LDA predicts that KNi2Se2 in I4/mmm (+2.4% biaxial strain in the (001) plane, other dimensions held) has a density of states N(E) averaged over approximately EF ± 0.2 eV of 1.098 states/eV per atom.